With HSE06, we obtain for the neutral C vacancy (next to 3 Mo and 1 Si) in MoSi2C3 (space group P6_3mc, #186) (48 atoms/cell) a density of states within about 0.4 eV of the Fermi level of 0.220 states/eV per atom.
With r²SCAN, we obtain for intermetallic HfCr2Al5 (space group C2/m, #12) a density of states within about 0.4 eV of the Fermi level of 0.585 states/eV per atom.
Calculations on a Cd atom occupying an Al lattice site in intermetallic NbNiAl2 (space group P4/mmm, #123) (1 out of 16) with WC yield a density of states within about 0.4 eV of the Fermi level of 0.418 states/eV per atom.
Calculations on a Zr atom occupying a Ti lattice site in intermetallic TiPt7 (space group C2/m, #12) (1 out of 4) with HISS yield a density of states within about 0.4 eV of the Fermi level of 0.571 states/eV per atom.
With r2SCAN+SOC, we obtain for Ba3CaMg (space group Cmcm) a density of states within about 0.4 eV of the Fermi level of 1.360 states/eV per atom.
Calculations on the iron ruthenium boride Fe2RuB3 (space group R32, #155) with HISS yield a density of states within about 0.4 eV of the Fermi level of 0.247 states/eV per atom and an energy of mixing from RuB and FeB in the P-6m2 structure of 54.13 meV/atom.
Calculations on Hf3Rh2NiGa2Al (space group Cm, #8) with HSE06 yield a density of states within about 0.4 eV of the Fermi level of 0.360 states/eV per atom.
Calculations on the neutral Mg vacancy (14-fold site) in intermetallic Mg3Ag7Ga2 (space group I4/mmm, #139) (24 atoms/cell) with r²SCAN yield a density of states within about 0.4 eV of the Fermi level of 0.278 states/eV per atom.
With BEEF-vdW, we obtain for the neutral Ni vacancy (site 2 of 3) in yttrium nickel gold arsenide Y2Ni4AuAs3 (space group P-4m2, #115) (30 atoms/cell) a density of states within about 0.4 eV of the Fermi level of 0.598 states/eV per atom.
Calculations on the platinum boride Pt2B (space group P6_3/mmc, #194) with r²SCAN yield a density of states within about 0.4 eV of the Fermi level of 0.467 states/eV per atom.
Calculations on a La atom occupying a Sr lattice site in strontium calcium indium nitride Sr2CaInN (space group P4/mmm, #123) (1 out of 16) with r²SCAN yield a density of states within about 0.4 eV of the Fermi level of 0.769 states/eV per atom.
Calculations on Ti4AgAu3Zn8 (space group I4/mmm) with SOGGA yield a density of states within about 0.4 eV of the Fermi level of 0.867 states/eV per atom.
With HSE12s, we obtain for a Si atom occupying a B lattice site (site 5 of 7) in B7N5P2 (space group R3m, #160) (dopant: Si, 3.57%) a density of states within about 0.4 eV of the Fermi level of 0.073 states/eV per atom.
Calculations on PdAu2Al6 (space group C2/m) with r²SCAN yield a density of states within about 0.4 eV of the Fermi level of 0.315 states/eV per atom.
With PBEsol, we obtain for Ag substituting for Pd (site 1 of 5) in NbMnPd14 (space group P4/mmm) (1 in 28) a density of states within about 0.4 eV of the Fermi level of 0.997 states/eV per atom, a spin polarisation near the Fermi level of 0.26 %, a net spin moment of the cell of 8.837 μB and a largest spin moment on one atom of 3.844 μB.
Calculations on intermetallic Sc3CoZn2 (space group P4/mmm, #123) with BEEF-vdW yield a density of states within about 0.4 eV of the Fermi level of 0.738 states/eV per atom, a spin polarisation near the Fermi level of 2.77 % and a largest spin moment on one atom of 0.859 μB.
With HSE06, we obtain for an Ag atom occupying a Cu lattice site (site 2 of 3) in intermetallic SrCa2Cu9 (space group C2/m, #12) (1 out of 27) a density of states within about 0.4 eV of the Fermi level of 0.335 states/eV per atom.
Calculations on WMo2Ge3Si3 (space group Cm, #8) with PBEsol yield a density of states within about 0.4 eV of the Fermi level of 0.184 states/eV per atom.
With PBEsol, we obtain for a B atom occupying a C lattice site in Zr3CN2 (space group P-6m2, #187) (1 out of 6) a density of states within about 0.4 eV of the Fermi level of 0.272 states/eV per atom.
With PBEsol, we obtain for a La atom occupying a U lattice site in UNCl (uranium nitride chloride) (space group P4/nmm, #129) (1 out of 8) (remark: doubtful) a density of states within about 0.4 eV of the Fermi level of 1.448 states/eV per atom and a spin polarisation near the Fermi level of 94.28 %.
Calculations on a neutral Ga interstitial in Zr4AuGa (space group P4/mcc) (24-atom cell) with PBEsol yield a density of states within about 0.4 eV of the Fermi level of 0.992 states/eV per atom.
Calculations on Zr4GaSnN2 (space group P-6m2) with AM05 yield a density of states within about 0.4 eV of the Fermi level of 0.418 states/eV per atom.
With vdW-DF2, we obtain for the neutral N interstitial in intermetallic NbRhCo4 (space group F-43m, #216) (24 atoms/cell) a density of states within about 0.4 eV of the Fermi level of 1.420 states/eV per atom, a spin polarisation near the Fermi level of -41.69 %, a net spin moment of the cell of 17.55 μB and a largest spin moment on one atom of 1.226 μB.
With mBEEF, we obtain for Ge substituting for Si in TiRuSi (space group Pnma) (1 in 8) a density of states within about 0.4 eV of the Fermi level of 0.440 states/eV per atom.